Simulation summary

Q: What does r2SCAN give for K$_2$IrCuH$_6$ (#164)?
A: The effective mass of electrons in the (001) plane is 0.99 mₑ and the effective mass of electrons along the crystallographic c axis is 0.50 mₑ.

Task: estimate the r2SCAN result for SrZn$_2$F$_6$ (#162).
Answer: ΔH$_f$ -3.13 eV/atom

Q: What does r2SCAN give for NaBa$_2$TcH$_6$ (#225)?
A: The n-type DOS effective mass is 3.4 mₑ, the electron effective density of states (Nc) at 300 K is 1.6e+20 per cm³, the splitting between the lowest and second-lowest conduction bands is 0.40 eV, the effective mass of holes is 4.0 mₑ, the m*$_{DOS}$,h is 8.0 mₑ and the N$_v$ at 300 K is 5.6e+20 per cm³.

Q: What does r2SCAN give for EuAu$_2$(SO$_4$)$_4$ (#12)?
A: The nearest-neighbour S–O distance is 1.45 Å, the nearest-neighbour Au–O distance is 2.00 Å and the nearest-neighbour Eu–O distance is 2.48 Å.

Task: estimate the r2SCAN result for LaPtAlSi$_2$ (#107).
Answer: intensity reflection coefficient at 450 nm 51 %, intensity reflection coefficient at 550 nm 55 %, intensity reflection coefficient at 633 nm 56 % and intensity reflection coefficient at 650 nm 57 %

Q: What does r²SCAN+U give for BaMnPuO$_6$ (#163)?
A: The magnitude of the Mn quadrupole coupling constant is 9.76 MHz, the max. NQR freq. (Mn) is 2.74 MHz, the electric field gradient V$_{zz}$ at O is 6.71 ×10²¹ V/m², the O quadrupolar asymmetry parameter η$_Q$ is 0.86, the magnitude of the O quadrupole coupling constant is 4.15 MHz and the max. NQR freq. (O) is 1.12 MHz.

Task: estimate the r²SCAN shifted to the HSE06 gap result for β-AgBiSe$_2$.
Answer: long-wavelength index of refraction 4.25, ε$_∞$ 18.1, refractive index n (λ = 589 nm) 6.03, long-wavelength refractive-index anisotropy 0.175, birefringence Δn at 589 nm 0.038 and optical absorption edge at 1 μm⁻¹ (direct transitions only) 1.40 eV

Q: What does r2SCAN give for Hf$_4$Ru$_2$In$_5$ (#10)?
A: The Drude plasma frequency is 3.29 eV, the root-mean-square Fermi velocity is 4.03 ×10⁵ m/s, the product of electrical resistivity ρ and carrier mean free path λ is 20.2 ×10⁻¹⁶ Ω m², the smallest principal plasma frequency is 2.62 eV, the plasma frequency along the direction where it is highest is 3.87 eV and the ρλ along the most favorable axis is 15.7 ×10⁻¹⁶ Ω m².

Q: What does r²SCAN+rVV10 give for C$_2$H$_{12}$F$_6$N$_2$Si (#15)?
A: The electric field gradient V$_{zz}$ at N is 2.08 ×10²¹ V/m², the N quadrupolar asymmetry parameter η$_Q$ is 0.16, the magnitude of the N quadrupole coupling constant is 1.03 MHz, the max. NQR freq. (N) is 0.811 MHz, the electric field gradient V$_{zz}$ at Si is 0.60 ×10²¹ V/m² and the Si quadrupolar asymmetry parameter η$_Q$ is 0.65.

Task: estimate the r2SCAN result for La$_4$Ni$_2$Hg$_3$ (#10).
Answer: theoretical electronic band gap 0.00 eV

Q: What does r2SCAN give for Ba3In2Ge3 (Cmcm)?
A: The average Bader charge of Ba is 1.19 e, the average Bader charge of In is -0.02 e and the average Bader charge of Ge is -1.17 e.

Q: What does r²SCAN + spin-orbit coupling give for Na$_3$NpO$_4$(OH)$_2$ (#43)?
A: The spin-orbit-induced spin splitting in the valence band is 8 meV, the valence-band spin-splitting coefficient α is 0.11 eV Å and the magnitude of the conduction-band spin splitting is 2 meV.

Q: What does r²SCAN+rVV10 give for Cs2Ce2US6 (C2/m)?
A: The ΔH$_f$ is -2.03 eV/atom.

Task: estimate the r²SCAN+rVV10 result for C$_{12}$H$_{16}$Cl$_2$CuN$_4$O$_2$ (#2).
Answer: electron effective mass along b 21 mₑ

Task: estimate the r²SCAN+rVV10 result for LiTl$_2$CuS$_2$ (#72).
Answer: ΔH$_f$ -0.64 eV/atom

Q: What does r²SCAN+rVV10 shifted to the HSE06 gap give for Tl$_2$PbZrSe$_4$ (#15)?
A: The long-wavelength index of refraction is 3.25, the ε$_∞$ is 10.5, the refractive index n (λ = 589 nm) is 3.97, the long-wavelength refractive-index anisotropy is 0.085, the birefringence Δn at 589 nm is 0.149 and the optical absorption edge at 1 μm⁻¹ (direct transitions only) is 1.90 eV.